ωB97M-V/SMD//B3LYP-D4 run on the aqueous cleavage of the Sn-O bond of Sn(OH)3-OSn(OH)3 (a cluster model of SnO2) by HF2⁻, 6 further explicit waters, etchant at 1 mol/L, a path on which the metal first binds the new group (remark: this method missed its lab check; includes the metal's uptake of water; the metal may hold too few waters; forms with a further bridge, which can be much lower, were left out) finished: Gibbs energy of the reactant complex relative to the separated reactants (25 °C) = -120.5 kJ/mol, Gibbs energy of the first transition state relative to the separated reactants (Sn-F forms and H transfer, 25 °C) = -72.1 kJ/mol, Gibbs energy of the first intermediate relative to the separated reactants (with the bond whole and a new group other than water on the metal, 25 °C) = -137.4 kJ/mol, Gibbs energy of the second transition state relative to the separated reactants (Sn-F forms, 25 °C) = -96.1 kJ/mol, Gibbs energy of the second intermediate relative to the separated reactants (with the bond whole and a new group other than water on the metal, 25 °C) = -164.4 kJ/mol, Gibbs energy of the third transition state relative to the separated reactants (H transfer, 25 °C) = -104.3 kJ/mol
r²SCAN run on wurtzite GaN (P63mc), Li on Ga's site next to Mn on Ga's site, charge 0, Cs symmetry, local vibrational mode: the highest of 7, mostly of atoms other than the defect's Li finished: harmonic wavenumber = 794 cm-1, harmonic wavenumber (¹⁵N in place of ¹⁴N at an N 2.21 Å from the defect's Li) = 778 cm-1
HSE06 on r2SCAN+rVV10 geometries run on monoclinic (P21/c) HfO2 with La on 12.5% of the cation sites, Si on 6.25% of the cation sites and compensating vacancies on 3.12% of the O sites, stress-free, one quasi-random Hf26La4Si2O62 cell (remark: not checked against measurements; a more distorted form of the stress-free monoclinic phase is lower) finished: theoretical band gap (counting any defect levels) = 5.46 eV
RPBE run on single adsorbed silver atom on (111)-oriented rhodium strained 3% in biaxial tension (remark: not checked against measurements; the program warned about an electronic state) finished: hopping diffusion barrier in the easiest direction = 0.075 eV
r2SCAN+rVV10 on rescaled rev-vdW-DF2 geometries run on single Zr_Ti substitution 2.2 Å below the (100) surface of TiN (remark: the same calculation in rev-vdW-DF2 missed its lab check on pure metals) finished: substitution energy (Zr taken from solid Zr, Ti returned to solid Ti) = 0.77 eV, segregation energy (from the like site 4.2 Å deep, negative if this site is favored) = 0.21 eV
r²SCAN run on diamond-cubic germanium, substitutional silicon adjacent to substitutional gallium (Si_Ge–Ga_Ge), at the measured lattice, charge -1, C3v symmetry, local vibrational mode: the 2nd highest of 2, 2-fold degenerate finished: harmonic wavenumber = 380 cm-1, harmonic wavenumber (64-site cell, one k-point) = 385 cm-1, harmonic wavenumber (³⁰Si in place of ²⁸Si at the defect's Si) = 370 cm-1
r2SCAN with spin–orbit coupling run on HfOsGe (P-62m) (remark: not checked against measurements; the lattice has imaginary phonons at 295 K in one or more functionals) finished: ballistic conductance per area (across the (0001) plane) = 0.754 ×10¹⁵ S/m², ballistic conductance per area (across the (10-10) plane) = 0.222 ×10¹⁵ S/m², ballistic conductance per area (across the (11-20) plane) = 0.221 ×10¹⁵ S/m², ballistic conductance per area (across the (10-11) plane) = 0.656 ×10¹⁵ S/m², ballistic conductance per area (mean over all planes) = 0.463 ×10¹⁵ S/m²
HSE06 ΔSCF on r2SCAN geometries run on C (Fd-3m), N on C's site next to Sn on C's site, charge +1, atom: Sn with 6 C at 1.87 to 2.57 Å and 1 N at 1.91 Å, part of the defect (remark: such values missed their lab check, which had only other elements; one k-point can split like atoms by about 0.3 eV) finished: core-level Sn 3d binding-energy shift (relative to Sn on C's site at charge 0) = 1.64 eV
HISS run on monoclinic hafnium(IV) oxide, hydrogen interstitial adjacent to calcium incorporated on the hafnium sublattice (H_i–Ca_Hf), total magnetic moment 1 μB for q = 0 and 0 μB for q = -1 (remark: one charge is never the lowest (negative U); the host also self-traps holes; from an extrapolated curve; such barriers missed their lab check, and real ones can be far lower) finished: classical capture barrier from the configuration-coordinate curves (hole capture at charge -1) = 0.01 eV, Marcus capture barrier (hole capture at charge -1) = 0.02 eV
HSE run on complex of one nitrogen vacancy and 2 fluorine atoms near the interface of Al2O3 on Al0.25Ga0.75N(0001), depth 1.5 Å in the Al0.25Ga0.75N, Ga-polar (0001) face against Al2O3, interface 1 (remark: one site in one model; not checked against measurements) finished: binding energy (positive if bound) relative to 2 free F atoms (charge -1 before and after) = 9.76 eV
RPBE on rescaled r2SCAN geometries run on cubic OsAl (Pm-3m), substrate-free layer, 0.42 nm thick, parallel to the (110) plane, 2-layer slab (remark: not checked against measurements) finished: excess energy over the bulk crystal (0 K) = 0.927 eV/atom, excess energy per nominal surface area (0 K) = 2.28 J/m²
PBE0-D3(BJ)//ωB97X-D3(BJ) run on gas-phase ion-pair formation e⁻ + AlCl2(hmds) → AlCl(hmds)⁺ (rearranged) + Cl⁻ + e⁻, hmds: bis(trimethylsilyl)amido (remark: not checked against measurements) finished: thermochemical threshold energy at 0 K = 7.44 eV
HSE06 on r2SCAN geometries run on amorphous phase of In-Ga-Zn-O with 3:1:1 cation stoichiometry, In atom (with a share of the trapped electrons; neighbours O at 2.15, 2.20, 2.24, 2.27 and 2.44 Å; nearest metal In at 2.93 Å; 1.95 Å from the defect) at an O vacancy (charge 0; the missing O was bonded to 3 In and 1 Zn; nearest metals In at 2.0 Å, In at 2.1 Å, Zn at 2.5 Å, In at 2.7 Å and Zn at 2.9 Å) (remark: such values missed their lab check, which had only other elements; a learned potential made the glass; it may ionize in a larger cell) finished: quadrupole coupling C_Q of ¹¹⁵In = -120 MHz, field-gradient asymmetry η = 0.79
r²SCAN run on orthorhombic Pmc2₁ MgZnO2 with Al at 2.6×10²¹ cm⁻³ on 12.5% of Mg sites, ordered alloy, periodic dopants in charge state q = 0, undoped lattice parameters from r2SCAN, w/o SOC (remark: not checked against measurements) finished: shift of the valence band edge on doping (aligned at the host's cores) = -0.113 eV, spectral weight kept by the valence band edge = 93 %, share of the valence band edge on Al = 0.2 %, shift of the conduction band edge on doping (aligned at the host's cores) = -0.191 eV, spectral weight kept by the conduction band edge = 98 %, share of the conduction band edge on Al = 2.3 %
rev-vdW-DF2 run on the reaction Cu(P(CH3)3)(acac)* → Cu(acac)* + P(CH3)3* on Al-terminated θ-CuAl2(001) precovered with 15.9 Al per nm², 1.83 nm² cell, acac: acetylacetonate finished: Cu-P distance in the transition state (breaking bond) = 2.73 Å, magnitude of the transition state's imaginary frequency (rigid slab) = 61 cm-1, net Bader charge on the adsorbate in the transition state = -1.72 e, zero-point correction to the forward barrier = 0.01 eV
r²SCAN run on amorphous phase of In-Ga-Zn-O with 1:3:6 cation stoichiometry, O atom (bonded to 1 In, 1 Ga and 2 Zn; 3.12 Å from the defect) at an O vacancy holding one H (charge +1; as H on metal; the missing O was bonded to 3 In and 1 Zn; nearest metals In at 2.2 Å, In at 2.5 Å, Zn at 2.5 Å, In at 2.5 Å and In at 3.0 Å) (remark: such values missed their lab check; a learned potential made the glass) finished: quadrupole coupling C_Q of ¹⁷O = 1.85 MHz, field-gradient asymmetry η = 0.14
r²SCAN run on excess Co atom in non-crystalline GeS2, in the +3 charge state, mean over the most stable site of each cell (remark: a learned potential made the glass; the guest binds to a flaw of the glass in some cells; charge or spin leaves the guest in some cells) finished: Bader charge of Co = 0.87 e, net spin moment = 3 μB
transition-state theory with Eckart tunneling on PBE0-D3(BJ)//ωB97X-D3(BJ) run on gas-phase formation of AlBrF2 and HF from AlF3 and HBr by protonolysis (remark: the same calculation in ωB97M-V missed its lab check on rates; overstated, as the saddle lies below the reactants) finished: log10 of the rate constant in cm³ molecule⁻¹ s⁻¹ (100 °C, high-pressure limit) = -11.6, log10 of the rate constant in cm³ molecule⁻¹ s⁻¹ (200 °C, high-pressure limit) = -11.0, log10 of the rate constant in cm³ molecule⁻¹ s⁻¹ (300 °C, high-pressure limit) = -10.7, log10 of the rate constant in cm³ molecule⁻¹ s⁻¹ (400 °C, high-pressure limit) = -10.7
ωB97X-D3(BJ) run on gas-phase silylation Pt(MeCp)(CH3)3 + Si2Cl6 → Pt(SiCl3)(MeCp)(CH3)2 + SiCl3CH3 finished: Pt-Si distance (new bond in the first product) = 2.25 Å, Pt-Si Mayer bond order (new bond in the first product) = 0.96, Hirshfeld charge on the Pt in the first product = 0.40 e, Si-C distance (new bond in the second product) = 1.84 Å, Si-C Mayer bond order (new bond in the second product) = 1.18, Hirshfeld charge on the Si in the second product = 0.36 e
harmonic transition-state theory on rev-vdW-DF2 run on SiH3N(CH3)2* → SiH2N(CH3)2* + H* on I-precovered, Si-terminated tetragonal MoSi2(112) (5.6 I/nm²), supercell area of 1.24 nm² (remark: this method missed its lab check on clean surfaces' barriers; the surface itself rearranges; the layer rearranges into a higher form than its reference, and a lower one may exist; the search may have missed a lower arrangement of the layer; any barrier to entering the layer is left out; may be too fast, as any rise to the separated fragments isn't counted) finished: log10 of the reaction probability per collision from the gas (300 °C, if the layer doesn't block it) = -7.8
ωB97X-D3(BJ) run on gaseous NbF5(PMe3)⁺, doublet, in loosely held pieces, cation of: pentafluoro(trimethylphosphine)niobium finished: zero-point energy = 3.421 eV
binary-encounter-Bethe (BEB) theory on G0W0 levels//ωB97X-D3(BJ) run on gaseous In(tBu)2, name: bis(tert-butyl)indium (remark: not checked against measurements) finished: total electron-impact ionization cross section at 8 eV = 0.410 Å², total electron-impact ionization cross section at 10 eV = 1.28 Å², total electron-impact ionization cross section at 12 eV = 2.30 Å², total electron-impact ionization cross section at 15 eV = 5.33 Å², total electron-impact ionization cross section at 20 eV = 11.9 Å², total electron-impact ionization cross section at 30 eV = 21.1 Å²
HISS run on hydrogen at an interstitial site near the junction of orthorhombic-phase HfO2(100) and amorphous Al2O3, 3.5 Å into the amorphous Al2O3 from interface 1, bonded to 1 O at charge +1, bonded to 2 Al at charge -1, Fermi level at the VBM of orthorhombic HfO2, against H2 molecules (remark: one site in one model; not checked against measurements) finished: formation energy (charge 0) = 2.62 eV, formation energy (charge -1) = 5.70 eV
r²SCAN run on tetragonal silicon(IV) oxide (P41212), low-cristobalite structure, pulled along [100], all other stress components zero finished: volume change (at 1% tensile strain) = 1.2 %, volume change (at 2.5% tensile strain) = 2.9 %, volume change (at 5% tensile strain) = 6.0 %, volume change (at 6.2% tensile strain) = 7.4 %, volume change (at 6.9% tensile strain) = 8.2 %, volume change (at 7.5% tensile strain) = 9.0 %
r2SCAN on r2SCAN+rVV10 geometries run on ZnSnO3 with an amorphous structure, one Ne atom (remark: not checked against measurements; a learned potential made the glass; in some cells the energy may include a settling of the glass, or the gas only turns or shifts at the saddle) finished: barrier to permeation (highest point of the easiest path through the glass, relative to the free gas, median over 3 cells) = 2.28 eV
DD-r2SCAN + one-dimensional multiphonon theory with HSE06 coupling run on β-trisilicon tetranitride (P63/m), missing nitrogen atom adjacent to hafnium incorporated on the silicon sublattice (V_N–Hf_Si), N sublattice position coordinated by 3 Si atoms, mean separation 1.74 Å, total spin magnetization 0 μB (charge state -1), 1 μB (charge state -2), metastable state of the -1 defect (remark: depends on where the coupling is taken; such values missed their lab check badly, and real capture can be far faster) finished: direct multiphonon capture cross-section at 300 K (electron capture at charge -1) = 6.1e-21 cm²
HSE run on bixbyite In2O3 (Ia-3), Cd on In's site, charge +1, spin 1, on the In site with 6 O at a mean 2.19 Å, about C2 symmetry, nucleus: O with 3 In at 2.19 to 2.29 Å and 1 Cd at 2.36 Å, with the most spin, mean of 2 alike (remark: a lower, rearranged state exists) finished: isotropic ¹⁷O hyperfine coupling a = -19.5 MHz, axial ¹⁷O hyperfine coupling b (A∥ = a + 2b) = -48.9 MHz, quadrupole coupling eQVzz/h of ¹⁷O = -10.6 MHz, field-gradient asymmetry η = 0.09, net spin on the atom (in its Voronoi cell) = 0.635 electrons, net s spin on the atom (in its PAW sphere) = 0.010 electrons
rev-vdW-DF2 run on Si(100)-2×1 saturated with one NH2 and one H per dimer (NH2 groups aligned on one side of the row), band of the symmetric Si-C stretch of CH3 bonded to Si (one mode per cell) at the reacting site after the step N-H* + SiMe3(NMe2) → N-SiMe3* + HNMe2, 1.2 nm² surface cell (remark: not checked against measurements; the product may have lower forms) finished: infrared intensity (per cell, field normal to the surface) = 5.9 km/mol
G0W0@ωB97X-D3(BJ)//ωB97X-D3(BJ) run on gaseous MgCl(NEt2), name: chloro(diethylamido)magnesium (remark: not checked against measurements) finished: binding energy of occupied level 2 (counted from the highest, with levels of like energy grouped) = 10.9 eV, binding energy of occupied level 3 (counted from the highest, with levels of like energy grouped) = 11.3 eV, binding energy of occupied level 4 (counted from the highest, with levels of like energy grouped) = 12.2 eV, binding energy of occupied level 5 (counted from the highest, with levels of like energy grouped) = 12.4 eV, binding energy of occupied level 6 (counted from the highest, with levels of like energy grouped) = 12.5 eV, binding energy of occupied level 7 (counted from the highest, with levels of like energy grouped) = 13.4 eV
r²SCAN run on hexagonal molybdenum monophosphide (P-6m2), substrate-free layer, 3.02 nm thick, parallel to the (0001) plane, 19 atomic layers, Mo-terminated on both sides, ordered N adlayer of 5.5 atoms/nm² on the top surface, T = 300 K, transport along [11-20], projected onto atomic spheres finished: share of the ballistic conductance (layer 6 from the top, P) = 0.4 %, share of the ballistic conductance (layer 7 from the top, Mo) = 9.1 %, share of the ballistic conductance (layer 8 from the top, P) = 0.5 %, share of the ballistic conductance (layer 9 from the top, Mo) = 8.9 %, share of the ballistic conductance (layer 10 from the top, P) = 0.5 %, share of the ballistic conductance (layer 11 from the top, Mo) = 8.5 %
rev-vdW-DF2 run on MoO2Cl2 on the (110) surface of molybdenum precovered with 7.1 CO species per nm², supercell area of 1.12 nm² (remark: it may split as it lands) finished: shortest bond from adsorbate Mo to surface Mo = 2.31 Å, shortest bond from adsorbate Cl to surface Mo = 2.53 Å, shortest bond from adsorbate O to surface Mo = 2.06 Å, longest Mo-Cl bond length within the adsorbate = 2.60 Å, longest Mo-O bond length within the adsorbate = 2.12 Å
r2SCAN on HSE06 geometries run on tetragonal SrTiO3 (I4/mcm), Pt on Ti's site, charge -1, spin 1/2, about C1 symmetry, nucleus: O with 1 Ti at 1.81 Å, 1 Pt at 2.17 Å and 3 Sr at 2.53 to 2.91 Å, 2.17 Å from the atom with the most spin (remark: some of the distortion may be the host's own; in a test radical the isotropic part was over 25% off the all-electron value) finished: isotropic ¹⁷O hyperfine coupling a = -129 MHz, axial ¹⁷O hyperfine coupling b (A∥ = a + 2b) = -16.4 MHz